According to rev-vdW-DF2, subsurface Si_i in Ta(110) (1.6 silicon atoms per nm², in the most stable of the sites lying 2.15 to 4.3 Å under the surface) (remark: metastable, as a structure with a displaced host atom lies over 1 eV lower) has a Si local vibrational mode (LVM) frequency, lowest of three, host frozen of 391 cm-1, a middle of three vibrational eigenfrequencies with only the Si atom free to move of 391 cm-1 and a highest of the three Si normal-mode frequencies in a rigid host of 529 cm-1.